Q: What does DFT (PBE) give for Co2 Nb1 Sb2 Sc1 (Cm, #8)?
A: The formation enthalpy is -0.6 eV/atom.

Q: What does DFT (r2SCAN) give for O4 Th1 V1 (I4$_{1}$/amd, #141)?
A: The volume per atom is 15 Å^3/atom.